Computed values

Ra$_3$CoNb$_2$O$_9$ (P-3m1); r2SCAN+U; electrons per atom (filled shells, Co 3d): 7.2; band centre from the valence band top (filled shells, Co 3d): -2.55 eV; electrons per atom (filled shells, Nb 4d): 2.6; band centre from the valence band top (filled shells, Nb 4d): -3.36 eV; electrons per atom (filled shells, O 2p): 5.1; band centre from the valence band top (filled shells, O 2p): -2.01 eV
Fe$_4$CoGa (P4/mmm); DFT (r2SCAN); electrons per atom (filled shells, Ga 4p): 2.7; band centre from the Fermi level (filled shells, Ga 4p): -4.22 eV